Relaxed structures from a DFT study of an O vacancy holding one H in amorphous In-Ga-Mg oxide (In:Ga:Mg = 1:1:1)

They can include metastable forms and reference structures, such as a clean host or a free molecule. Learned potentials proposed many of the starting structures, and made any amorphous part.

A periodic cell (Ga22HIn22Mg22O87, charge +1), relaxed in r2SCAN:
154
Lattice="12.3275 0 0 0 12.3275 0 0 0 12.3275" pbc="T T T"
O 1.595 8.054 0.068
O 11.246 3.55 0.23
In 1.124 3.247 0.415
Mg 3.269 9.183 0.492
Mg 7.69 1.585 0.632
O 5.938 2.721 0.823
O 6.579 10.037 0.762
In 4.219 3.988 0.866
In 11.338 5.63 0.872
O 4.51 7.704 0.946
In 6.671 7.891 0.865
Mg 2.165 12.242 0.881
Mg 2.473 6.561 1.079
O 4.055 0.051 1.158
Ga 10.366 8.691 1.176
O 11.114 0.926 1.261
O 1.015 5.208 1.258
O 8.778 7.872 1.253
O 7.251 5.471 1.435
O 11.539 10.15 1.469
O 11.62 7.469 1.832
O 2.634 3.066 1.933
In 9.951 11.687 1.855
O 7.869 0.173 2.147
O 8.557 2.606 2.122
Mg 10.41 3.181 2.142
Ga 7.262 10.8 2.292
In 6.862 3.786 2.545
O 2.771 9.709 2.451
O 10.068 5.163 2.55
O 0.023 3.062 2.664
Mg 8.49 6.522 2.681
Mg 4.165 11.366 2.778
O 1.359 12.089 2.787
O 4.844 4.355 2.875
O 8.944 10.1 2.858
Mg 0.699 10.196 2.907
O 2.783 6.449 3.048
O 6.557 7.473 2.97
In 12.21 1.152 3.286
In 1.492 4.511 3.289
Mg 3.785 2.508 3.433
Mg 4.843 6.296 3.445
O 5.887 10.569 3.465
Ga 2.701 8.255 3.639
Ga 11.816 7.246 3.658
O 10.279 0.374 3.9
O 3.953 0.608 4.014
In 8.347 1.431 3.954
Ga 5.927 8.826 3.996
O 0.869 8.421 4.067
O 10.076 7.811 4.185
O 12.133 5.554 4.35
O 6.846 2.924 4.442
Ga 9.918 9.651 4.379
O 10.055 3.07 4.472
Ga 10.129 4.939 4.452
O 8.316 5.634 4.541
O 4.29 8.201 4.549
O 11.638 10.4 4.459
O 2.619 3.41 4.761
Mg 2.14 12.235 4.789
O 0.306 0.715 5.366
O 5.318 5.918 5.404
O 7.237 0.36 5.466
O 2.082 10.376 5.507
O 6.928 8.692 5.558
O 9.3 10.796 5.689
Ga 10.974 12.009 5.659
In 5.061 0.431 5.771
Ga 0.459 9.584 5.809
In 6.936 4.472 5.896
In 8.462 7.278 5.884
In 3.731 4.679 5.982
Mg 7.122 10.701 6
Mg 0.203 5.051 6.32
O 2.059 5.723 6.324
O 5.114 10.726 6.332
O 10.423 5.402 6.383
Mg 5.166 7.817 6.398
In 10.472 2.739 6.469
O 2.992 0.466 6.558
O 0.064 3.221 6.945
O 0.435 8.145 6.937
O 9.839 8.465 6.854
O 10.038 0.781 7.012
O 5.245 3.719 6.993
O 11.757 10.756 7.017
Mg 7.71 1.356 7.145
In 1.479 1.763 7.051
O 8.475 3.268 7.075
O 7.542 6.023 7.315
In 3.256 10.592 7.262
O 3.409 8.04 7.427
Ga 9.579 10.156 7.471
Ga 1.761 7.009 7.577
Mg 11.126 7.235 7.583
O 5.713 1.069 7.668
O 7.778 10.51 7.832
O 0.131 5.879 8.14
In 9.194 5.01 8.23
Ga 4.779 2.544 8.308
O 2.974 2.885 8.495
O 5.936 8.101 8.459
O 0.891 0.704 8.839
Mg 9.819 0.605 9.025
O 9.818 6.902 9.039
In 0.07 11.146 8.999
O 8.015 1.266 9.111
Ga 4.102 7.601 9.085
Ga 6.865 9.564 9.098
O 10.204 10.944 9.101
Mg 6.58 6.274 9.153
H 1.53 9.163 9.264
O 2.266 6.67 9.423
Mg 6.07 0.385 9.545
O 10.628 4.014 9.504
Ga 12.31 4.836 9.613
O 4.697 5.891 9.578
O 7.649 4.644 9.708
O 0.723 9.096 9.804
O 5.658 2.497 9.961
Ga 7.453 2.8 9.956
O 5.821 10.773 10.059
O 3.909 0.419 10.234
In 2.185 1.727 10.162
Mg 3.147 4.649 10.215
In 3.561 10.678 10.168
O 1.212 3.815 10.498
O 8.116 9.608 10.518
O 10.677 1.401 10.587
O 3.89 8.586 10.65
Ga 10.381 7.082 10.71
Ga 1.274 7.42 10.738
O 12.128 6.301 10.908
Ga 9.891 10.296 10.868
Ga 10.255 3.117 11.086
O 11.783 11.215 11.107
O 6.667 6.842 11.307
Mg 4.697 6.849 11.486
O 10.751 8.724 11.542
O 6.751 0.424 11.591
O 3.381 2.831 11.576
O 8.436 2.99 11.575
Ga 7.218 10.938 11.596
In 7.815 5.156 11.83
O 9.748 5.819 11.845
Ga 11.689 0.579 11.861
O 2.275 10.691 11.945
O 1.114 1.205 12.036
In 4.811 1.245 12.01
O 3.422 5.495 12.045
Mg 0.465 9.775 12.027
O 9.109 11.289 12.218

A periodic cell (Ga22HIn22Mg22O87, charge +1), relaxed in HSE06:
154
Lattice="12.3275 0 0 0 12.3275 0 0 0 12.3275" pbc="T T T"
O 1.593 8.058 0.056
O 11.23 3.544 0.243
In 1.096 3.244 0.408
Mg 3.26 9.181 0.494
Mg 7.686 1.589 0.63
O 5.926 2.708 0.828
O 6.603 10.049 0.756
In 4.208 3.976 0.862
In 11.316 5.616 0.899
O 4.528 7.737 0.934
In 6.675 7.912 0.865
Mg 2.162 12.243 0.881
Mg 2.439 6.551 1.067
O 4.042 0.072 1.171
Ga 10.374 8.671 1.17
O 11.138 0.885 1.257
O 0.99 5.196 1.257
O 8.773 7.884 1.284
O 7.269 5.44 1.441
O 11.531 10.136 1.475
O 11.615 7.452 1.839
In 9.942 11.684 1.841
O 2.611 3.066 1.902
O 7.872 0.176 2.145
O 8.556 2.596 2.122
Mg 10.399 3.19 2.183
Ga 7.259 10.81 2.294
O 2.767 9.713 2.447
In 6.851 3.763 2.531
O 10.062 5.165 2.571
O 0.012 3.041 2.676
Mg 8.471 6.51 2.684
Mg 4.15 11.372 2.779
O 1.359 12.089 2.79
O 4.841 4.339 2.856
O 8.94 10.126 2.87
Mg 0.698 10.199 2.912
O 2.782 6.452 3.021
O 6.542 7.471 2.957
In 12.205 1.134 3.286
In 1.468 4.505 3.273
Mg 3.749 2.498 3.402
Mg 4.843 6.287 3.417
O 5.873 10.557 3.442
Ga 2.702 8.249 3.616
Ga 11.822 7.256 3.669
O 10.28 0.378 3.902
O 3.952 0.615 4.018
In 8.354 1.434 3.95
Ga 5.915 8.821 3.988
O 0.878 8.428 4.058
O 10.104 7.837 4.214
O 6.888 2.954 4.439
O 12.137 5.559 4.351
Ga 9.931 9.669 4.369
O 10.047 3.085 4.48
Ga 10.129 4.953 4.474
O 4.281 8.199 4.538
O 11.651 10.407 4.472
O 8.334 5.674 4.57
O 2.621 3.442 4.711
Mg 2.135 12.23 4.797
O 0.308 0.705 5.363
O 5.321 5.914 5.379
O 7.237 0.373 5.461
O 2.081 10.383 5.534
O 6.91 8.695 5.551
O 9.314 10.788 5.699
Ga 10.983 12.008 5.668
In 5.059 0.433 5.764
Ga 0.466 9.582 5.821
In 6.939 4.485 5.894
In 3.735 4.683 5.932
In 8.441 7.303 5.905
Mg 7.116 10.707 6.008
Mg 0.22 5.022 6.328
O 2.069 5.694 6.338
O 5.113 10.748 6.327
O 10.441 5.363 6.398
Mg 5.149 7.802 6.381
In 10.467 2.744 6.464
O 2.986 0.472 6.552
O 0.064 3.187 6.931
O 0.437 8.121 6.917
O 9.823 8.446 6.892
O 10.061 0.79 7.015
O 5.228 3.731 6.968
O 11.763 10.748 7.032
Mg 7.691 1.378 7.141
In 1.461 1.726 7.082
O 8.48 3.275 7.081
O 7.545 6.017 7.319
In 3.266 10.619 7.266
O 3.419 8.01 7.425
Ga 9.578 10.148 7.474
Ga 1.768 6.994 7.569
Mg 11.133 7.206 7.567
O 5.702 1.083 7.652
O 7.778 10.493 7.826
O 0.146 5.861 8.138
In 9.196 5.007 8.236
Ga 4.772 2.56 8.288
O 2.964 2.845 8.49
O 5.941 8.095 8.47
O 0.916 0.673 8.866
Mg 9.804 0.607 9.02
O 9.842 6.875 9.04
In 0.051 11.144 9.007
O 8.009 1.278 9.102
Ga 4.106 7.596 9.085
Ga 6.86 9.567 9.098
O 10.198 10.947 9.102
Mg 6.575 6.268 9.159
H 1.553 9.182 9.252
O 2.268 6.673 9.421
Mg 6.053 0.403 9.539
O 10.633 4.023 9.527
Ga 12.316 4.841 9.624
O 4.698 5.895 9.601
O 7.658 4.654 9.72
O 0.745 9.117 9.784
O 5.66 2.505 9.93
Ga 7.448 2.809 9.956
O 5.825 10.786 10.051
In 2.208 1.724 10.171
Mg 3.151 4.657 10.248
In 3.572 10.675 10.167
O 3.913 0.41 10.259
O 1.218 3.82 10.514
O 8.111 9.624 10.514
O 10.673 1.394 10.586
O 3.888 8.591 10.637
Ga 10.401 7.075 10.706
Ga 1.278 7.44 10.719
O 12.142 6.315 10.897
Ga 9.885 10.295 10.868
Ga 10.252 3.106 11.092
O 11.784 11.207 11.105
O 6.672 6.842 11.333
Mg 4.7 6.861 11.495
O 10.736 8.722 11.539
O 6.747 0.433 11.589
O 3.41 2.832 11.56
O 8.432 2.998 11.571
Ga 7.222 10.952 11.589
In 7.832 5.173 11.836
Ga 11.694 0.571 11.851
O 9.757 5.843 11.863
O 2.283 10.693 11.945
O 1.115 1.212 12.027
In 4.812 1.235 12.021
Mg 0.473 9.785 12.038
O 3.435 5.501 12.067
O 9.111 11.298 12.208

A periodic cell (Ga22HIn22Mg22O87, charge +1), relaxed in r2SCAN:
154
Lattice="12.3275 0 0 0 12.3275 0 0 0 12.3275" pbc="T T T"
O 11.259 3.534 0.191
In 1.13 3.235 0.39
Mg 3.213 9.174 0.402
Mg 7.665 1.557 0.607
O 6.573 10.025 0.743
Mg 2.124 12.191 0.819
O 5.882 2.662 0.857
In 4.197 3.975 0.894
In 11.328 5.62 0.881
O 4.45 7.701 0.918
In 6.611 7.886 0.852
Mg 2.429 6.565 1.016
O 4.01 12.296 1.129
O 11.1 0.942 1.202
O 1 5.195 1.246
O 8.692 7.803 1.289
Ga 10.249 8.697 1.283
O 7.143 5.382 1.422
O 11.499 10.143 1.501
In 9.933 11.707 1.811
O 11.535 7.461 1.872
O 2.593 3.077 1.992
O 8.533 2.566 2.096
Mg 10.389 3.129 2.06
O 7.861 0.145 2.152
Ga 7.257 10.773 2.275
O 2.753 9.686 2.399
O 10.022 5.099 2.521
In 6.82 3.704 2.558
Mg 8.389 6.42 2.649
O 12.312 3.062 2.665
O 1.353 12.074 2.74
O 8.978 10.052 2.791
Mg 4.131 11.327 2.776
O 4.801 4.293 2.935
O 6.492 7.416 2.942
Mg 0.697 10.19 2.88
O 2.765 6.416 3.025
In 12.197 1.129 3.231
In 1.439 4.516 3.281
Mg 4.828 6.264 3.425
Mg 3.759 2.489 3.466
O 5.89 10.527 3.452
Ga 2.709 8.241 3.596
Ga 11.805 7.26 3.691
O 10.285 0.321 3.868
O 3.918 0.582 4.035
In 8.372 1.416 3.97
O 0.879 8.427 4.024
Ga 5.934 8.782 3.99
O 12.105 5.555 4.347
O 10.117 7.88 4.285
Ga 9.957 9.726 4.349
Ga 10.087 4.851 4.399
O 11.68 10.445 4.448
O 6.877 2.925 4.473
O 10.01 2.982 4.467
O 8.33 5.659 4.54
O 4.282 8.185 4.543
Mg 2.113 12.21 4.811
O 2.593 3.348 4.885
O 0.337 0.8 5.297
O 5.345 5.929 5.388
O 7.203 0.348 5.458
O 6.982 8.667 5.527
O 2.129 10.357 5.472
O 9.306 10.796 5.689
Ga 11.039 12.055 5.684
In 5.006 0.404 5.811
Ga 0.481 9.597 5.771
In 6.985 4.487 5.916
In 8.604 7.302 5.901
Mg 7.107 10.694 5.944
In 3.756 4.765 6.003
O 10.354 5.157 6.335
O 5.107 10.695 6.297
Mg 0.059 5.209 6.375
O 2.014 5.657 6.399
Mg 5.266 7.772 6.399
In 10.441 2.819 6.504
O 2.895 0.55 6.602
In 1.678 2.205 6.591
O 0.477 8.123 6.83
O 10.068 0.815 6.984
O 0.059 3.321 6.963
O 5.252 3.763 6.986
O 9.903 8.472 7.01
O 11.851 10.793 6.989
Mg 7.679 1.353 7.132
O 8.411 3.266 7.147
In 3.292 10.355 7.23
O 7.572 6.082 7.306
O 3.449 8.014 7.38
Ga 9.497 10.17 7.471
Ga 1.762 7.028 7.578
O 5.683 1.091 7.665
O 7.713 10.544 7.8
H 1.789 0.215 8.136
Mg 11.334 7.716 8.115
In 9.229 5.105 8.243
O 0.038 5.998 8.194
Ga 4.795 2.596 8.306
O 5.926 8.112 8.446
O 2.984 2.949 8.462
O 1.112 0.397 8.831
Mg 9.834 0.581 8.982
In 0.085 10.832 9.03
O 8.01 1.224 9.099
O 9.774 6.959 9.15
Ga 4.089 7.623 9.085
Ga 6.828 9.589 9.08
O 10.191 10.922 9.072
Mg 6.589 6.299 9.165
O 2.254 6.696 9.414
Mg 6.039 0.401 9.543
O 10.614 4.024 9.483
Ga 12.274 4.875 9.626
O 4.686 5.91 9.552
O 0.17 8.818 9.619
O 7.653 4.659 9.699
O 5.669 2.52 9.95
Ga 7.477 2.804 9.885
O 5.782 10.789 10.04
In 2.198 1.784 10.113
In 3.501 10.68 10.105
O 3.881 0.431 10.211
Mg 3.097 4.735 10.172
O 10.745 1.415 10.495
O 1.207 3.823 10.451
O 8.08 9.625 10.493
Ga 1.127 7.534 10.596
O 3.91 8.608 10.644
Ga 10.319 7.085 10.83
Ga 9.856 10.288 10.864
O 12.081 6.28 10.963
Ga 10.254 3.105 11.054
O 11.733 11.176 11.104
O 6.641 6.824 11.309
O 8.434 2.95 11.536
Mg 4.671 6.838 11.47
O 6.701 0.419 11.587
O 3.329 2.796 11.635
Ga 7.18 10.943 11.573
O 10.613 8.727 11.677
Ga 11.683 0.563 11.805
In 7.768 5.114 11.827
O 9.699 5.765 11.902
O 2.171 10.66 11.855
O 1.104 1.197 11.968
In 4.765 1.207 12.022
O 3.427 5.462 12.04
Mg 0.324 9.714 12.089
O 9.069 11.333 12.181
O 1.536 8.05 12.303

A periodic cell (Ga22HIn22Mg22O87, charge +1), relaxed in HSE06:
154
Lattice="12.3275 0 0 0 12.3275 0 0 0 12.3275" pbc="T T T"
O 11.249 3.527 0.2
In 1.119 3.232 0.375
Mg 3.204 9.168 0.399
Mg 7.66 1.561 0.607
O 6.593 10.033 0.739
Mg 2.12 12.187 0.813
O 5.866 2.648 0.866
In 4.185 3.958 0.894
In 11.314 5.605 0.902
O 4.459 7.721 0.909
In 6.611 7.904 0.855
Mg 2.409 6.553 1.006
O 3.996 12.302 1.137
O 11.116 0.905 1.2
O 0.983 5.181 1.24
O 8.683 7.82 1.324
Ga 10.258 8.676 1.274
O 7.163 5.354 1.426
O 11.488 10.127 1.506
In 9.922 11.702 1.803
O 11.531 7.442 1.881
O 2.572 3.082 1.979
O 8.531 2.557 2.096
Mg 10.381 3.132 2.089
O 7.86 0.147 2.151
Ga 7.253 10.782 2.279
O 2.746 9.681 2.396
In 6.81 3.686 2.546
O 10.021 5.096 2.536
O 12.302 3.043 2.678
Mg 8.376 6.41 2.65
O 1.35 12.068 2.733
O 8.969 10.079 2.811
Mg 4.114 11.326 2.775
O 4.795 4.277 2.922
O 6.473 7.411 2.931
Mg 0.695 10.189 2.88
O 2.76 6.411 3.006
In 12.193 1.108 3.221
In 1.416 4.505 3.267
Mg 4.824 6.253 3.407
O 5.873 10.512 3.431
Mg 3.728 2.48 3.451
Ga 2.707 8.231 3.579
Ga 11.805 7.269 3.702
O 10.284 0.326 3.865
O 3.917 0.585 4.038
In 8.376 1.42 3.967
O 0.884 8.43 4.023
Ga 5.92 8.774 3.984
O 12.111 5.559 4.347
O 10.138 7.907 4.311
Ga 9.966 9.747 4.346
Ga 10.087 4.858 4.414
O 6.913 2.954 4.467
O 9.999 2.992 4.47
O 4.272 8.178 4.536
O 11.692 10.452 4.457
O 8.349 5.692 4.56
Mg 2.111 12.203 4.82
O 2.584 3.362 4.867
O 0.34 0.795 5.281
O 5.344 5.924 5.371
O 7.199 0.363 5.454
O 6.97 8.668 5.519
O 2.133 10.362 5.499
O 9.322 10.8 5.7
Ga 11.051 12.059 5.69
In 4.996 0.399 5.81
Ga 0.487 9.601 5.78
In 6.99 4.499 5.913
In 8.593 7.326 5.909
In 3.758 4.766 5.97
Mg 7.102 10.703 5.951
O 10.369 5.131 6.346
O 5.105 10.707 6.293
Mg 0.072 5.189 6.379
O 2.029 5.643 6.41
Mg 5.263 7.758 6.391
In 10.439 2.82 6.494
O 2.891 0.574 6.59
In 1.68 2.209 6.568
O 0.49 8.121 6.831
O 0.06 3.3 6.944
O 10.097 0.827 6.987
O 5.242 3.773 6.966
O 9.89 8.467 7.032
O 11.861 10.794 6.996
Mg 7.652 1.381 7.127
O 8.413 3.276 7.142
In 3.307 10.337 7.234
O 7.58 6.081 7.303
O 3.462 8.003 7.381
Ga 9.495 10.171 7.475
Ga 1.771 7.02 7.574
O 5.668 1.101 7.653
O 7.712 10.529 7.794
Mg 11.341 7.7 8.099
H 1.79 0.198 8.151
In 9.231 5.1 8.242
O 0.056 5.987 8.191
Ga 4.791 2.611 8.291
O 2.981 2.93 8.464
O 5.932 8.108 8.455
O 1.139 0.357 8.868
Mg 9.822 0.589 8.975
In 0.067 10.83 9.032
O 8.004 1.243 9.087
O 9.8 6.935 9.147
Ga 4.096 7.624 9.089
Ga 6.824 9.594 9.081
O 10.185 10.93 9.072
Mg 6.586 6.294 9.169
O 2.259 6.707 9.412
Mg 6.025 0.418 9.541
O 10.618 4.033 9.502
Ga 12.278 4.877 9.632
O 4.688 5.916 9.57
O 0.172 8.825 9.612
O 7.663 4.67 9.708
O 5.67 2.533 9.926
Ga 7.471 2.816 9.89
O 5.788 10.801 10.034
In 2.22 1.781 10.115
In 3.509 10.68 10.104
O 3.888 0.424 10.233
Mg 3.099 4.745 10.192
O 10.731 1.408 10.5
O 1.216 3.827 10.459
O 8.079 9.641 10.487
Ga 1.128 7.544 10.584
O 3.915 8.615 10.636
Ga 10.345 7.081 10.822
Ga 9.854 10.291 10.864
O 12.094 6.284 10.956
Ga 10.25 3.096 11.059
O 11.732 11.17 11.102
O 6.646 6.825 11.333
O 8.43 2.964 11.534
Mg 4.675 6.843 11.48
O 6.697 0.427 11.586
O 3.338 2.784 11.638
Ga 7.184 10.953 11.568
O 10.602 8.725 11.671
Ga 11.684 0.556 11.798
In 7.789 5.135 11.832
O 9.708 5.796 11.921
O 2.175 10.657 11.85
O 1.101 1.203 11.958
In 4.764 1.192 12.036
O 3.441 5.458 12.057
Mg 0.327 9.719 12.092
O 9.071 11.338 12.176
O 1.535 8.05 12.294

A periodic cell (Ga22HIn22Mg22O87, charge +1), relaxed in r2SCAN:
154
Lattice="12.3275 0 0 0 12.3275 0 0 0 12.3275" pbc="T T T"
Mg 0.121 9.707 0.025
O 11.235 3.615 0.117
In 1.077 3.377 0.223
H 4.2 10.649 0.152
Mg 7.678 1.542 0.564
O 5.942 2.741 0.687
O 6.621 10.03 0.739
In 4.162 3.956 0.791
O 4.294 7.841 0.797
Mg 2.944 9.365 0.786
O 1.528 10.758 0.778
In 11.264 5.671 0.878
Mg 2.413 6.618 0.941
In 6.464 7.904 0.874
Mg 1.983 0.259 1.172
O 11.041 1.016 1.213
O 0.95 5.296 1.232
O 8.549 7.782 1.331
O 3.909 0.471 1.394
O 7.053 5.366 1.442
Ga 10.085 8.703 1.371
O 11.272 10.147 1.647
O 2.474 3.072 1.778
In 9.901 11.767 1.847
Mg 10.371 3.08 1.879
O 11.47 7.501 1.851
O 8.521 2.537 2.084
O 7.812 0.141 2.154
Ga 7.242 10.756 2.308
In 6.768 3.623 2.497
O 9.947 5.054 2.451
Mg 8.31 6.353 2.63
O 12.191 3.155 2.676
O 2.96 9.788 2.738
Mg 0.811 10.45 2.736
O 4.743 4.149 2.817
O 8.912 10.045 2.812
Mg 4.212 11.408 2.788
O 6.287 7.369 2.936
O 2.847 6.459 2.96
O 1.315 0.076 3.052
Mg 3.615 2.284 3.212
In 1.411 4.503 3.199
Mg 4.817 6.059 3.364
In 12.075 1.347 3.513
O 5.903 10.469 3.497
Ga 2.728 8.193 3.617
Ga 11.836 7.305 3.658
O 10.232 0.335 3.9
In 8.35 1.423 3.979
O 0.912 8.466 3.988
O 4 0.531 4.078
Ga 5.91 8.722 4.066
O 10.145 7.913 4.235
Ga 10.105 4.814 4.319
O 12.046 5.578 4.309
Ga 10.001 9.757 4.289
O 6.865 2.91 4.437
O 11.701 10.498 4.433
O 10.022 2.962 4.542
O 8.326 5.625 4.506
O 2.543 3.368 4.567
O 4.222 8.324 4.759
Mg 2.132 0.093 4.918
O 5.282 5.782 5.292
O 7.242 0.368 5.482
O 0.181 0.81 5.541
O 7.044 8.568 5.527
O 1.995 10.57 5.623
O 9.311 10.781 5.649
Ga 10.926 12.055 5.72
In 8.779 7.226 5.842
Ga 0.417 9.642 5.758
In 5.037 0.508 5.851
In 6.946 4.42 5.886
In 3.654 4.532 5.863
Mg 7.214 10.693 5.928
Mg 0.039 5.14 6.329
O 10.289 5.23 6.32
O 1.994 5.583 6.333
In 3.661 9.692 6.301
O 5.279 10.814 6.398
O 3.019 0.918 6.499
In 10.383 2.843 6.589
Mg 5.804 7.286 6.558
O 0.549 8.155 6.783
O 9.94 0.827 7.03
O 5.186 3.724 6.977
O 9.984 8.449 6.955
O 11.67 10.739 7.027
O 12.316 3.31 7.075
Mg 7.742 1.33 7.166
In 1.364 1.821 7.169
O 8.357 3.311 7.191
O 7.443 6.128 7.229
O 3.48 7.878 7.284
Ga 9.653 10.163 7.442
Ga 1.725 6.937 7.516
O 5.75 1.099 7.705
O 7.846 10.453 7.769
O 0.009 6.011 8.119
Mg 11.388 7.755 8.093
In 9.172 5.171 8.235
Ga 4.743 2.546 8.299
O 5.971 8.072 8.494
O 2.965 2.915 8.63
O 0.938 0.511 8.86
Mg 9.829 0.581 9.034
Ga 4.054 7.539 8.973
In 0.055 10.966 9.047
O 9.743 7.021 9.121
Ga 7.019 9.496 9.053
O 10.182 10.952 9.121
O 8.03 1.252 9.151
Mg 6.551 6.295 9.303
O 2.209 6.706 9.351
Mg 6.145 0.417 9.54
O 10.576 4.084 9.45
O 4.649 5.878 9.525
O 0.188 8.916 9.512
Ga 12.245 4.947 9.599
O 7.634 4.698 9.712
O 5.66 2.481 9.95
Ga 7.45 2.843 9.887
O 6.025 10.783 9.959
Mg 3.089 4.583 10.131
In 2.182 1.603 10.16
O 3.865 0.247 10.273
O 1.145 3.88 10.43
O 3.739 8.627 10.391
O 10.733 1.42 10.53
Ga 1.134 7.658 10.527
O 8.171 9.533 10.539
In 4.123 10.583 10.737
Ga 10.292 7.147 10.811
O 12.061 6.388 10.889
Ga 9.921 10.302 10.888
Ga 10.242 3.121 10.993
O 11.746 11.168 11.161
O 6.526 6.813 11.348
Mg 4.534 6.901 11.415
O 3.361 2.805 11.483
O 8.435 2.985 11.526
O 6.663 0.367 11.613
Ga 7.305 10.926 11.59
O 10.596 8.739 11.748
Ga 11.68 0.565 11.849
In 7.737 5.129 11.868
O 9.648 5.839 11.883
In 4.765 1.246 12.014
O 1.071 1.267 11.994
O 3.367 5.465 11.987
O 1.524 8.153 12.244
O 9.092 11.395 12.154

A periodic cell (Ga22HIn22Mg22O87, charge +1), relaxed in HSE06:
154
Lattice="12.3275 0 0 0 12.3275 0 0 0 12.3275" pbc="T T T"
Mg 0.109 9.712 0.029
O 11.238 3.604 0.127
In 1.08 3.376 0.2
H 4.194 10.652 0.162
Mg 7.673 1.547 0.561
O 5.924 2.715 0.706
O 6.635 10.031 0.727
In 4.152 3.934 0.797
O 4.295 7.855 0.784
Mg 2.93 9.366 0.781
O 1.509 10.758 0.779
In 11.258 5.652 0.908
Mg 2.405 6.609 0.93
In 6.457 7.915 0.876
Mg 1.973 0.255 1.169
O 11.054 0.99 1.21
O 0.942 5.279 1.232
O 3.894 0.441 1.386
O 7.079 5.336 1.44
O 8.535 7.788 1.357
Ga 10.084 8.685 1.368
O 11.252 10.136 1.651
O 2.456 3.061 1.767
In 9.89 11.765 1.834
Mg 10.37 3.068 1.893
O 11.456 7.483 1.865
O 7.815 0.139 2.149
O 8.519 2.527 2.081
Ga 7.235 10.761 2.302
In 6.763 3.61 2.487
O 9.95 5.038 2.464
Mg 8.308 6.336 2.628
O 12.171 3.137 2.719
O 2.938 9.788 2.73
Mg 0.811 10.452 2.73
O 4.745 4.147 2.801
O 8.903 10.064 2.816
Mg 4.191 11.405 2.793
O 2.841 6.464 2.94
O 6.268 7.362 2.922
O 1.318 0.074 3.053
Mg 3.595 2.296 3.221
In 1.387 4.49 3.187
Mg 4.807 6.054 3.354
In 12.073 1.318 3.512
O 5.885 10.45 3.466
Ga 2.715 8.19 3.598
Ga 11.829 7.31 3.674
O 10.228 0.337 3.897
In 8.352 1.432 3.978
O 0.909 8.46 3.998
O 4.004 0.542 4.075
Ga 5.898 8.712 4.056
Ga 10.109 4.809 4.334
O 12.041 5.58 4.315
O 10.157 7.944 4.256
Ga 10.01 9.784 4.273
O 6.893 2.942 4.429
O 11.71 10.507 4.436
O 2.553 3.413 4.542
O 8.355 5.655 4.52
O 9.994 2.961 4.558
O 4.205 8.327 4.733
Mg 2.131 0.089 4.917
O 5.285 5.788 5.286
O 7.236 0.384 5.476
O 0.18 0.799 5.537
O 7.026 8.568 5.519
O 2.009 10.572 5.642
O 9.319 10.783 5.651
Ga 10.92 12.062 5.728
In 3.657 4.553 5.846
In 8.764 7.259 5.834
Ga 0.424 9.656 5.76
In 5.023 0.501 5.852
In 6.951 4.431 5.885
Mg 7.211 10.706 5.932
Mg 0.053 5.107 6.343
O 10.306 5.182 6.338
O 2.001 5.578 6.345
In 3.669 9.672 6.28
O 5.268 10.814 6.372
O 3.008 0.951 6.473
In 10.372 2.851 6.591
Mg 5.815 7.28 6.57
O 0.562 8.175 6.793
O 9.944 0.841 7.033
O 5.172 3.733 6.958
O 9.972 8.438 6.974
O 11.665 10.742 7.028
O 12.313 3.274 7.074
Mg 7.726 1.349 7.162
In 1.344 1.785 7.184
O 8.347 3.322 7.2
O 7.456 6.131 7.216
O 3.513 7.874 7.274
Ga 9.656 10.159 7.438
Ga 1.73 6.944 7.505
O 5.734 1.102 7.696
O 7.848 10.434 7.758
O 0.024 6.007 8.114
Mg 11.396 7.748 8.086
In 9.179 5.182 8.234
Ga 4.743 2.559 8.285
O 5.986 8.062 8.508
O 2.97 2.887 8.655
O 0.97 0.48 8.871
Mg 9.81 0.585 9.033
Ga 4.051 7.541 8.975
In 0.039 10.966 9.045
O 8.019 1.268 9.144
O 9.766 7.008 9.129
Ga 7.023 9.498 9.052
O 10.176 10.958 9.116
Mg 6.541 6.294 9.327
O 2.212 6.756 9.333
Mg 6.135 0.437 9.541
O 10.582 4.101 9.47
O 4.64 5.882 9.541
O 0.175 8.93 9.512
Ga 12.253 4.959 9.603
O 7.649 4.718 9.72
O 5.667 2.504 9.926
Ga 7.451 2.862 9.882
O 6.04 10.796 9.952
In 2.217 1.568 10.166
Mg 3.112 4.546 10.155
O 3.886 0.229 10.296
O 1.159 3.904 10.439
O 3.759 8.64 10.382
O 10.726 1.42 10.526
Ga 1.131 7.678 10.515
O 8.175 9.546 10.532
Ga 10.321 7.145 10.812
In 4.162 10.572 10.753
O 12.079 6.399 10.879
Ga 9.922 10.303 10.884
Ga 10.245 3.121 10.996
O 11.741 11.168 11.154
O 6.526 6.807 11.37
Mg 4.532 6.896 11.421
O 3.374 2.782 11.489
O 8.434 3.001 11.52
O 6.662 0.372 11.613
Ga 7.316 10.935 11.584
O 10.588 8.741 11.749
Ga 11.68 0.564 11.84
In 7.765 5.152 11.871
O 9.669 5.862 11.905
In 4.766 1.222 12.037
O 1.071 1.269 11.978
O 3.382 5.449 12.003
O 9.095 11.402 12.143
O 1.522 8.156 12.236
